Calculated properties

Crystal & Space group & System & Functional & Remark & Defect's deepest level, from the nearer band edge [eV] \\
\hline
ScSe$_2$ & C2/m & interstitial zinc (Zn$_\text{i}$) & a hydrogen-like model (on r2SCAN's band mass) & a hydrogen-like estimate & 0.09 \\